Simulation summary

| Crystal | Space group | Case | Method | Remark | Result | experiment |
|---|---|---|---|---|---|---|
| Al | Fm-3m | (001) surface, 8.0 Å film | DFT-PBEsol | - | computed bandgap energy 0.0 eV | bulk Al (Fm-3m): band gap = 0 eV (a metal, no gap) |
| monoclinic SnGeCSi2 | Cm | - | DFT (LDA) | doubtful: it includes the strain energy of another functional's geometry | formation energy 0.4 eV/atom | - |
| monoclinic ordered PdGe0.5Si0.5 | P21/m | (001) face, 6.3 Å film | DFT (LDA) | - | work function Φ 4.6 eV | - |
| rhombohedral Ag (metallic silver) | R-3m | (11-20) face, 5.7 Å film | DFT-PBEsol | - | work function Φ 4.2 eV | Ag (Fm-3m): work function = 4.52 eV |
| tetragonal SiO2 (silicon(IV) oxide) | I-4m2 | Ag at the Si position (Ag_Si) (site 1 of 2), 20% Ag | LAK | doubtful: the moment doesn't fit the electron count, so bands are partly filled on this k-mesh | cell spin magnetic moment 2.086 μ_B; maximum atom-resolved spin moment 0.589 μ_B | - |
| tetragonal ScSbO4 | I-4 | Cd at the Sc position (Cd_Sc), 1 in 8 | DFT-PBEsol | - | substitutional energy 8.5 eV | - |
| monoclinic Ni3Al4 | C2/m | - | DFT-PBE | - | N(E) within ~0.2 eV of E_F 0.504 states/eV per atom | - |
| HfPtSe4 | P-3m1 | P substituting for Se (next to 3 Pt), 1 in 16 | r2SCAN+rVV10 | - | N(E) within ~0.4 eV of E_F 0.192 states/eV per atom | - |